DFT results

| crystal | symmetry | system | functional | distance from Ni to Si (the 3 nearest Si) [Å] | distance from Ni to Ge (the 3 nearest Ge) [Å] |
|---|---|---|---|---|---|
| zinc-blende GeSi | F-43m | interstitial Ni, ordered model, neutral | r2SCAN meta-GGA | 2.30 | 2.43 |